Formula & Symmetry & Case & measured & Theory & Remark & Result \\
\hline
Sr3NiN2O & #123 & - & - & M06-SX & - & net magnetic moment μ 0.00 Bohr magnetons per atom \\
Hf4C2TeSe & #187 & - & - & DFT-PBEsol & without LO-TO splitting & highest Γ-point phonon frequency 574 cm-1 \\
fluorite-type stannic oxide & #225 & - & SnO2 (tetragonal, P42/mnm): formation enthalpy -580.7 kJ/mol (298 K) & DFT (LDA) & - & formation energy per atom -1.79 eV atom⁻¹ \\
Nb5Ge & #189 & - & - & HISS & - & near-Fermi-level density of states (DOS, window half-width ≈ 0.2 eV) 0.582 states/eV per atom \\
In5GaSb3As3 & #8 & - & - & MACE-MPA-0 (machine-learned potential) & - & atomic volume 31.9 Å^3/atom \\
Sr2Zn3Ga4Sn & #115 & - & - & WC & - & near-Fermi-level density of states (DOS, window half-width ≈ 0.2 eV) 0.336 states/eV per atom \\
Ta2TiSiC4 & #156 & - & - & DFT-PBEsol & without LO-TO splitting & highest Γ-point phonon frequency 721 cm-1 \\
MgZr6Al & #38 & - & - & EAM (force field) & - & Hill-averaged shear modulus G_H 27.01 GPa; VRH Young's modulus 74.02 GPa; ω_max(Γ) of the simulation cell 300.3 cm-1; total-energy difference E − E(ordered P4/mmm) -1.643 meV/atom; polycrystalline Poisson's ratio ν (Hill average) 0.370; aggregate compressional wave velocity V_P 4.863 km s⁻¹ \\
UPb & #141 & - & - & PBEsol+SOC & - & near-Fermi-level density of states (DOS, window half-width ≈ 0.2 eV) 2.029 states/eV per atom; highest spin magnetic moment among all atomic sites 2.268 Bohr magnetons; maximum absolute local orbital moment 2.461 Bohr magnetons \\
Hg2Cd3Te5 & R3m & +2% biaxial strain in the (11-20) plane, other dimensions held & - & DFT-HSE06 & - & calculated bandgap energy 0.54 eV \\
ZrAgSi2 & P4/nmm & - & - & DFT-HSE06 & - & bulk elastic modulus 127 GPa \\
Ti2PdAg & #225 & - & - & r2SCAN+SOC & - & near-Fermi-level density of states (DOS, window half-width ≈ 0.2 eV) 1.014 states/eV per atom; highest spin magnetic moment among all atomic sites 0.829 Bohr magnetons; maximum absolute local orbital moment 0.003 Bohr magnetons \\
Y3AsS & #11 & - & - & DFT-r2SCAN & - & atomic volume 25.3 Å^3/atom \\
La2Te2S & #166 & under biaxial strain of -1.5% in the (0001) plane & - & HSE06+D3 & - & strain along the (0001) plane normal 1.161 % \\
Pb2HfSnO6 & #225 & - & - & DFT (LDA) & doubtful & harmonic mean of the directional hole effective masses 0.771 m_e \\
copper germanide & #221 & - & - & PBEsol+D3(BJ) & - & near-Fermi-level density of states (DOS, window half-width ≈ 0.2 eV) 0.295 states/eV per atom; average band velocity magnitude at E_F 10.12 10⁵ m/s \\